Computed values

Formula	Symmetry	Case	Functional	Density of states within about 0.4 eV of the Fermi energy [states/eV per atom]
Ca6MgGa	C2/m	Al substituting for Ga, 1 in 4	PBEsol	0.894
RuRh₂NiAl₄	P4mm	neutral Rh monovacancy (8-fold site), supercell of 32 atoms	r2SCAN-L	0.359
ZrPd₆Ga	P4/mmm	neutral Pd antisite on the Ga site, supercell of 32 atoms	r2SCAN	0.565
NiCu₃	P4/mmm	-	PBEsol	0.761
Mg₁₃Ag₂	P1̄	-	r2SCAN	0.331
ordered Ba₀.₈₇₅Ca₀.₁₂₅	Fm3̄m	Li-for-Ca substitution, 1 in every 4 substituted	HISS	1.365
rocksalt LaS	Fm3̄m	-	PBEsol	0.543
Sc₃RuGa₂Al₃	P31m	-	r2SCAN	0.507